## LiN3 [R-3m]
rMS-RPBEl results
remark: doubtful
directionally averaged hole effective mass (harmonic mean): 2.236 m0

## CdSb4Sc4Se [R3m], lattice fixed to that of CdAl4Sb4Se
r2SCAN results
directionally averaged hole effective mass (harmonic mean): 1.544 m0